cubic Zn₃N₂, Naᵢ center by DFT-r2SCAN => partial atomic volume of a single added Na atom 21.6 Å^3, ΔM_tot of the cell on adding one Na atom 0.00 Bohr magnetons
CaSiF₆ in #225, Naᵢ center by DFT-r2SCAN => partial atomic volume of a single added Na atom -31.6 Å^3, ΔM_tot of the cell on adding one Na atom 0.00 Bohr magnetons
keatite SiO₂, Naᵢ center by DFT-r2SCAN => partial atomic volume of a single added Na atom 38.3 Å^3, ΔM_tot of the cell on adding one Na atom 0.00 Bohr magnetons